Calculated properties

When an S atom (in SH; bonded to H, and to Hf of the surface; accepting an H bond from O) of reacted H2S (split into SH (on Hf) and H (on O)) on bare amorphous HfO2 (coverage 0.84 per nm²) is calculated with HSE06 ΔSCF on r²SCAN+rVV10 geometries (remark: its lab check passed, but had no case like this; one small patch, and a learned potential made the glass; other products may be lower), the BE(S 2p3/2) relative to E_vac of the surface prior to adsorption (single-line experimental calibration) is 166.93 eV.
We ran HSE06 ΔSCF on r²SCAN+rVV10 geometries on an S atom (bonded to H and C, and to Zr of the surface; donating an H bond to O) of intact adsorbed BuSH on ZrO2(-111) (monoclinic, hydroxylated, bridging OH at 4.5 nm⁻²) (0.75 nm⁻² coverage) (remark: its lab check passed, but had no case like this; at best metastable, as a reacted form is lower; a bond of the surface opens) and found that its BE(S 2p3/2) relative to E_vac of the surface prior to adsorption (single-line experimental calibration) is 167.63 eV.
We ran HSE06 ΔSCF on r²SCAN+rVV10 geometries on a surface S atom (bonded to 3 Zn, and to Hf of the adsorbate; 0.1 Å below the adsorbate-free surface's top heavy atom; one of 2 alike) beside intact adsorbed HfCl4 on bare zinc-blende ZnS(110) (0.82 nm⁻² coverage) (remark: its lab check passed, but had no case like this) and found that its BE(S 2p3/2) relative to E_vac of the surface prior to adsorption (single-line experimental calibration) is 167.15 eV and its S 2p3/2 chemical shift referenced to the substrate's own S 2p3/2 line is 0.09 eV.
We ran PBEsol ΔSCF on r²SCAN+rVV10 geometries on an S atom (in ClOS; bonded to O and Cl) of reacted SOCl2 (split into ClOS (on Si) and Cl (on Si)) on Si(111), with one H on each top Si atom (coverage 0.87 per nm²) (remark: its lab check passed, but had no case like this; other products may be lower; less sure, as electrons probably drifted into a level that the hole pulls down) and found that its BE(S 2p3/2) relative to E_vac of the surface prior to adsorption (single-line experimental calibration) is 169.30 eV.
We ran r²SCAN ΔSCF on r²SCAN+rVV10 geometries on a surface S atom (bonded to H and Ge, and to Zn of the adsorbate; 0.2 Å below the adsorbate-free surface's top heavy atom) beside the adsorbed product of the step S-H* + ZnEt2 → S-ZnEt* + C2H6 on Ge(100)-(2×1), with one SH and one H on each dimer, and every SH on the same side of the row (coverage 0.78 per nm²) (remark: its lab check passed, but had no case like this; the product may have lower forms) and found that its BE(S 2p3/2) relative to E_vac of the surface prior to adsorption (single-line experimental calibration) is 167.65 eV.
When an S atom (bonded to 2 O, and to Ni of the surface) of intact adsorbed SO2 on clean NiSi(010) surface (indexed in Pnma with b as the shortest axis) (0.89 nm⁻² coverage) is calculated with RPBE ΔSCF on r²SCAN+rVV10 geometries (remark: its lab check passed, but had no case like this; the thin slab distorts; the surface is metastable, as it has a lower form), the S 2p3/2 BE (vs. E_F, one-point calibration to experiment) is 164.68 eV.
We ran HSE06 ΔSCF on an added S atom (bonded to 3 Ga at 2.23 to 2.25 Å; 0.6 Å into the GaN from the interface at the N face (000-1) of GaN) at an N dangling bond (backed by three Ga) with S in place of the N (charge 0; 0.6 Å into the GaN from the interface at the N face (000-1) of GaN) in a stack of Al2SiO5 on (0001) GaN (remark: atoms' shifts narrowly missed their lab check; one small model of the interface) and found that its S 2p3/2 core-level energy below the GaN valence band maximum, with one-point calibration to experiment is 159.96 eV.
When an S atom (bonded to 3 Co of the surface) of reacted SOCl2 (split into S (on Co), O (on Co) and 2 × Cl (on Co)) on bare Co(0001) surface (1.19 nm⁻² coverage) is calculated with RPBE ΔSCF on r²SCAN+rVV10 geometries (remark: other products may be lower), the S 2p3/2 BE (vs. E_F, one-point calibration to experiment) is 160.95 eV.
When an S atom (bonded to 2 O, and to 2 Ru of the surface) of intact adsorbed SO2 on Ru(0001), with a full layer of H in fcc hollows (coverage 0.99 per nm²) is calculated with RPBE ΔSCF on r²SCAN+rVV10 geometries (remark: a bond of the surface opens), the S 2p3/2 BE (vs. E_F, one-point calibration to experiment) is 164.89 eV.